First-principles data

When a freestanding nanowire (growth direction [21̄1̄0], diameter 1.17 nm) of hexagonal VSi₂ (vanadium disilicide) (P6₂22, #180) (39 atoms per unit cell, composition V₁₃Si₂₆) is calculated with PBEsol on rescaled r2SCAN geometries (remark: this method missed its lab check on elements' work functions; partly reconstructed from the ideal cut), the work function is 4.33 eV.

We ran RPBE//rev-vdW-DF2 on the reaction Ru(CH2CHCHCH2)(PhEt)* → Ru(cyclo[C(CH2CH2)CHCHCHCHCH])(CH2CHCHCH2)* + H* on Ru(10-15) precovered with 5.9 O per nm² (1.69 nm² cell, PhEt: ethylbenzene) (remark: the layer rearranges into a higher form than its reference, and a lower one may exist; the search may have missed a lower arrangement of the layer; it binds differently on the clean surface) and found that its energy of the transition state less that on the clean surface, both relative to the gas is 1.66 eV.